[GGA-PBEsol] monoclinic YNiAu [P2₁/c], (001) facet, 3.4 Å thick film: surface energy = 1.61 J m-2
[SevenNet-l3i5 (machine-learned potential)] hexagonal Zr₃NiCu₂Al₃ [P6̄2m], (101̄0) facet, 5.6 Å thick film: surface energy = 1.77 J m-2
[r²SCAN] tetragonal Nb₂CrRuN₂ [P4mm], (110) facet, 6.4 Å thick film: surface energy = 2.09 J m-2
[r²SCAN+SOC] In3Te [P4/mmm], (110) surface, 13.9 Å film: surface energy = 0.29 J m-2